Calculated properties

Calculations on a neutral Pt vacancy in ZrPtIn (F-43m) (24-atom cell) with vdW-DF-C09 yield an electronic density of states near the Fermi level (within about 0.4 eV) of 1.052 states/eV per atom. Calculations on substitutional Ga on the Au site in Ni3AuC (Pm-3m, No. 221) (1 out of 8) with MS-PBEl yield an electronic density of states near the Fermi level (within about 0.4 eV) of 0.834 states/eV per atom, a degree of spin polarisation around EF of -8.71 % and a largest atomic spin magnetic moment of 0.146 μ_B. With r²SCAN, we obtain for Fe4Ir7Ni (P-3m1) an electronic density of states near the Fermi level (within about 0.4 eV) of 0.926 states/eV per atom, a degree of spin polarisation around EF of -16.88 % and a largest atomic spin magnetic moment of 3.136 μ_B. Calculations on Se substituting for S (next to 2 La and 4 Y) in La3Y5S8 (R-3m) (1 in 16) with r²SCAN yield an electronic density of states near the Fermi level (within about 0.4 eV) of 0.478 states/eV per atom. Calculations on substitutional Ga on the Ti site in hexagonal TiB2 (1 out of 8) with MS1 yield an electronic density of states near the Fermi level (within about 0.4 eV) of 0.138 states/eV per atom. Calculations on Ti substituting for Nb in a sheet of NbAsSe5 (1 in 4) with HSE yield an electronic density of states near the Fermi level (within about 0.4 eV) of 0.271 states/eV per atom. Calculations on Au substituting for Rh in RhCoCuAl3 (C2) (1 in 4) with HSE yield an electronic density of states near the Fermi level (within about 0.4 eV) of 0.275 states/eV per atom. Calculations on substitutional vanadium on the Mn site in Mn2Co5Ni (I4/mmm, No. 139) (1 out of 8) with r2SCAN+rVV10 (remark: doubtful) yield an electronic density of states near the Fermi level (within about 0.4 eV) of 0.791 states/eV per atom, a degree of spin polarisation around EF of -50.69 %, a net μ_spin per cell of 59.03 μ_B and a largest atomic spin magnetic moment of 3.499 μ_B. Calculations on La8Ir5Ni (I-4, No. 82) with r²SCAN yield an electronic density of states near the Fermi level (within about 0.4 eV) of 0.529 states/eV per atom. With r²SCAN, we obtain for TiPdNi4 (F-43m, No. 216) an electronic density of states near the Fermi level (within about 0.4 eV) of 1.009 states/eV per atom. Calculations on MgHfRhGa (F-43m) with r²SCAN yield an electronic density of states near the Fermi level (within about 0.4 eV) of 0.420 states/eV per atom. Calculations on a neutral vacancy on the Bi sublattice in BiTeS2O (P4/nmm, No. 129) (40-atom simulation cell) with GGA-PBEsol yield an electronic density of states near the Fermi level (within about 0.4 eV) of 0.254 states/eV per atom. With HSE, we obtain for neutral antisite Ni on the Ti sublattice in Ti2Ni3Cu3 (R32, No. 155) (32-atom simulation cell) an electronic density of states near the Fermi level (within about 0.4 eV) of 0.411 states/eV per atom. With HSE, we obtain for substitutional Sn on the Ge site (9-fold site) in WCoGe (P31m, No. 157) (1 out of 9) (remark: doubtful: the cells may be in different spin or electronic states, so their differences needn't come from the stated change) an electronic density of states near the Fermi level (within about 0.4 eV) of 0.455 states/eV per atom, a degree of spin polarisation around EF of -18.54 % and a net μ_spin per cell of 13.57 μ_B. With HSE, we obtain for Sc substituting for Ta (site 3 of 3) in Ta5Mo (C2/m) (1 in 20) an electronic density of states near the Fermi level (within about 0.4 eV) of 0.818 states/eV per atom. With DFT-LDA, we obtain for 1T-TaS2 an electronic density of states near the Fermi level (within about 0.4 eV) of 0.427 states/eV per atom.